Calculated properties

Mg2CuAu3 in Cmmm, orthorhombic; DFT (r2SCAN); plasma frequency: 7.55 eV; rms Fermi velocity: 11.5 ×10⁵ m/s; resistivity times mean free path: 10.4 ×10⁻¹⁶ Ω m²; lowest plasma frequency: 7.45 eV; highest plasma frequency: 7.75 eV; resistivity times mean free path along best axis: 9.87 ×10⁻¹⁶ Ω m²
CaAs2O6 in P-31m; DFT (r2SCAN); field gradient Vzz (Ca): -2.51 ×10²¹ V/m²; field gradient's asymmetry (Ca): 0.00; quadrupole coupling size (Ca): 2.48 MHz; highest NQR line (Ca): 0.531 MHz; field gradient Vzz (As): 1.34 ×10²¹ V/m²; field gradient's asymmetry (As): 0.00
V2Ir3Al in P4/mmm, tetragonal; DFT (r2SCAN); electrons per atom (filled shells, V 3d): 3.8; band centre from the Fermi level (filled shells, V 3d): -2.44 eV; electrons per atom (filled shells, Ir 5d): 8.0; band centre from the Fermi level (filled shells, Ir 5d): -3.66 eV; electrons per atom (filled shells, Al 3p): 2.3; band centre from the Fermi level (filled shells, Al 3p): -5.11 eV
TbGa in Cmcm, orthorhombic; DFT (r2SCAN); nearest neighbours (Ga–Ga): 2.60 Å; nearest neighbours (Tb–Ga): 3.06 Å
Y2FeSn4 in Amm2, orthorhombic; DFT (r2SCAN); elastic constant (C44): 25.1 GPa; elastic constant (C55): 18.7 GPa; elastic constant (C66): 34.9 GPa
IO2 in P21/c, monoclinic; r2SCAN+rVV10 shifted to the HSE06 gap; theoretical onset above band gap: 0.46 eV; onset of direct absorption at 10 per μm: 3.59 eV; direct absorption at 589 nm: 0.00 per μm; efficiency of an ideal solar cell 0.5 μm thick by direct absorption: 3.9 %
Zr3SeCl7 in P3m1, trigonal; r2SCAN+rVV10; net moment: 0.00 μB per atom
K4Y3ScTe8 in R-3m, rhombohedral; r2SCAN+rVV10; energy above hull: 6 meV/atom; cohesive energy: 4.18 eV/atom; density: 4.51 g/cm³; formation energy with spin-orbit coupling: -1.607 eV/atom
LaPt2SbAs in P4/nmm, tetragonal; DFT (r2SCAN); electrons per atom (filled shells, Sb 5s): 1.5; band centre from the Fermi level (filled shells, Sb 5s): -10.49 eV; electrons per atom (filled shells, Sb 5p): 3.4; band centre from the Fermi level (filled shells, Sb 5p): -4.24 eV; electrons per atom (filled shells, As 4s): 1.7; band centre from the Fermi level (filled shells, As 4s): -11.65 eV
Ti3SbN in C2/m; DFT (r2SCAN); field gradient Vzz (Sb): 8.36 ×10²¹ V/m²; field gradient's asymmetry (Sb): 0.64; quadrupole coupling size (Sb): 110 MHz; highest NQR line (Sb): 30.8 MHz; field gradient Vzz (N): -1.28 ×10²¹ V/m²; field gradient's asymmetry (N): 0.25
Ba2Cu5Ga4 in Fmmm, orthorhombic; DFT (r2SCAN); width of hyperbolic range: 0.00 eV; mean interband ε2 from 800 to 2500 nm: 27
Sr2PdGa5 in Cmcm, orthorhombic; DFT (r2SCAN); field gradient Vzz (Pd): 15.9 ×10²¹ V/m²; field gradient's asymmetry (Pd): 0.23; quadrupole coupling size (Pd): 253 MHz; highest NQR line (Pd): 75.2 MHz
Gd2Pd2Cd in P4/mbm, tetragonal; DFT (r2SCAN); largest spin moment within a sphere: 7.10 μB; best other order less best altermagnet: -14 meV per magnetic atom
TiRuOsSi in F-43m, cubic; DFT (r2SCAN); mean Bader charge (Ti): 1.49 e; mean Bader charge (Ru): -0.72 e; mean Bader charge (Os): -1.28 e; mean Bader charge (Si): 0.51 e
La3Rh2Si4 in C2/m, monoclinic; DFT (r2SCAN); elastic constant (C44): 40.5 GPa; elastic constant (C55): 60.4 GPa; elastic constant (C66): 42.6 GPa; elastic constant (C15): -13.9 GPa; elastic constant (C25): -10.4 GPa; elastic constant (C35): -20.8 GPa
Ti4MoRh3 in I4/mmm, tetragonal; DFT (r2SCAN); states at the Fermi level per eV per atom of its element (Ti 3d): 0.58; states at the Fermi level per eV per atom of its element (Mo 4d): 0.22; states at the Fermi level per eV per atom of its element (Rh 4d): 0.43